Calculated properties

1. amorphous InGaZnO4 with a low mass density of 4.75 g cm⁻³, O atom (bonded to 3 In and 1 Zn; 2.37 Å from the defect) at interstitial H (charge -1; as H on metal; nearest metals Zn at 1.7 Å, In at 2.2 Å, In at 2.2 Å, Ga at 2.9 Å and In at 3.3 Å): r2SCAN meta-GGA (remark: not checked against measurements; a learned potential made the glass; usually not the lowest form at this charge; includes a lasting rearrangement of the glass; without the cell's charged background, about 0.2 eV higher per unit of positive charge; with the core hole its sign may differ) initial-state contribution to the O 1s binding energy shift from the average over O atoms in the defect-free film 0.02 eV, initial-state O 1s core-level binding energy shift relative to the same atom in the defect-free structure -0.32 eV